Calculated properties

formula, case, method, remark, "excess energy per surface area (mean of both faces, relative to the crystal) [J/m²]", energy relative to the bulk monoclinic (P21/c) phase [meV per cation]
isolated slab with 6 metal-atom layers built from bulk ferroelectric Pca21 ZrO₂ in the (011) orientation, "polar axis along c, clean surfaces", r2SCAN on r2SCAN+rVV10 geometries, not checked against measurements; includes the effect of the field from its faces' net charge; it may have no barrier to the lower form; only metastable, 1.765, 744.6